Computed values

| compound | system | functional | remark | dissociation energy D_0 [eV] |
|---|---|---|---|---|
| the gas-phase dissociation CF3OCF=CF2⁺ → CF2CFO + CF3⁺ | parent molecule: perfluoro(methyl vinyl ether) | ωB97M-V//ωB97X-D3(BJ) | not checked against measurements | 1.91 |